Computed values

crystal, case, method, isotropic ¹³C hyperfine coupling a [MHz], axial ¹³C hyperfine coupling b (A∥ = a + 2b) [MHz], net spin on the atom (in its Voronoi cell) [electrons], net s spin on the atom (in its PAW sphere) [electrons], net p spin on the atom (in its PAW sphere) [electrons]
4H-silicon carbide, "vacancy on the Si sublattice next to As replacing Si, 4H polytype, charge -1, spin 1, on the quasi-cubic site of Si and the quasi-cubic site of Si, about C1 symmetry, nucleus: C with 3 Si at 1.80 to 1.81 Å, 3.34 Å from the atom with the most spin", HSE, 40.0, 9.45, 0.214, 0.015, 0.109